Crystal	Space group	Functional	Work function Φ [eV]	experiment
V6Si5 (010)	Ibam	DFT (PBEsol)	4.5	-
Mn6Si2B (20-21)	P-62m	DFT (r2SCAN)	4.1	-
LuB12 (110)	Fm-3m	r2SCAN+rVV10	3.8	LuB12 (phase not stated): work function = 4.3 eV (compact sample, effective value at 1900 K, thermionic emission)
GaFe8 (001)	I4/mmm	DFT (r2SCAN)	3.9	-